First-principles data

compound & symmetry & case & theory & remark & result \\
\hline
titanium disilicide (TiSi$_{2}$) & Fddd, No. 70 & $\mathrm{Mo_{Ti}}$ & optB86b-vdW on r2SCAN geometries & not checked against measurements & dissolution energy of Mo with elemental bulk Mo and Ti as reference states 0.19 eV \\
an isolated pair of neutral Mg and Ge atoms & - & lowest electronic state found, relative to the separate atoms & scalar-relativistic LDA & not checked against measurements & two-body interaction energy at 0.2 Å separation 7336.7 eV; two-body interaction energy at 0.25 Å separation 4637.2 eV; two-body interaction energy at 0.3 Å separation 3033.5 eV; two-body interaction energy at 0.35 Å separation 2054.2 eV; two-body interaction energy at 0.4 Å separation 1432.8 eV; two-body interaction energy at 0.45 Å separation 1029.4 eV \\
reaction Ta(HN(CH3)2)(N(CH3)2)(NH2)* → Ta(N(CH3)2)(NH2)* + HN(CH3)2* on N-terminated ε-TaN(10-11) & - & - & r2SCAN+rVV10//rev-vdW-DF2 & the same calculation in rev-vdW-DF2 missed its lab check & E$_{TS}$ − E$_{IS}$, with the adsorbed reactant as initial state 0.81 eV \\
amorphous Hf$_{0.5}$Zr$_{0.5}$O$_{2}$/SiO$_{2}$ bilayer with both layers amorphous & - & interface #2 & hybrid DFT (HSE06) & one small model of the interface; this method missed its lab check & valence band offset, VBM of amorphous Hf$_{0.5}$Zr$_{0.5}$O$_{2}$ minus VBM of amorphous SiO$_{2}$ 0.48 eV; conduction-band discontinuity ΔE$_{c}$, amorphous SiO$_{2}$ minus amorphous Hf$_{0.5}$Zr$_{0.5}$O$_{2}$ 1.68 eV \\